Computed values

compound  symmetry  method  remark  energy relative to the composition-weighted average of SnSi5Ge6 and SnSi5C6 in their Pm forms [meV atom⁻¹]
monoclinic SnSi5Ge5C  Pm  LAK  doubtful: it includes the strain energy of another functional's geometry  226.1
monoclinic SnSi5Ge3C3  Pm  LDA  doubtful: it includes the strain energy of another functional's geometry  263.3